Simulation summary

Q: What does rev-vdW-DF2 give for subsurface interstitial H under the Si/Ti-terminated C54-TiSi2(131) surface (axes a < b < c, the most weakly bound atom of an adsorbed layer of 9.5 H atoms/nm² (7 per cell), with the others left on the surface, most stable site up to 2.15 Å deep) (remark: this method missed its lab check on pure metals)?
A: The energy relative to adsorbed H is 0.68 eV.